Calculated properties

crystal  space group  functional  remark  bulk modulus B<sub>0</sub> [GPa]
NaBaAs  P-6m2, No. 187  PET-OMAD-S (machine-learned potential)  -  30
LiTlCl<sub>2</sub>  Cmcm, No. 63  HSE06 hybrid DFT  -  21
Fr<sub>2</sub>NaH<sub>3</sub>  I4/mmm, No. 139  LDA+SOC  -  14
Ba<sub>10</sub>LaMg  I4/mmm, No. 139  MACE-MPA-0 (machine-learned potential)  doubtful: it relaxed to a cell whose proportions differ from the given one's by over 8%  12
K<sub>2</sub>SCl<sub>6</sub>  C2/m, No. 12  PET-MAD-S 1.6 (machine-learned potential)  -  17
Nb<sub>11</sub>Fe  Immm, No. 71  DFT (PBEsol)  -  189
CaPb2SnTe4  P4/mmm  DFT (PBEsol)  -  44
RhIn<sub>2</sub>  Fm-3m, No. 225  r2SCAN meta-GGA  -  107
KAg3HfSe4  P-43m  GAM  -  21
Ra<sub>2</sub>LaBiO<sub>6</sub>  R-3, No. 148  PET-MAD-S 1.6 (machine-learned potential)  doubtful: the cell is unstable against strain in DFT  112
ZrFeRhGa  F-43m, No. 216  HSE06 hybrid DFT  -  194
InAlSe<sub>3</sub>  R3c, No. 161  DFT (PBEsol)  -  71
In<sub>5</sub>AlP<sub>6</sub>  R3, No. 146  DFT (PBEsol)  -  70
ZrCuSi  P-6m2, No. 187  DFT (PBEsol)  doubtful: two programs disagree under PBEsol  132
MoNbV<sub>4</sub>  F-43m, No. 216  DFT (PBEsol)  -  215
Cu<sub>2</sub>GaAlO<sub>4</sub>  Pnnm, No. 58  DFT (PBEsol)  -  175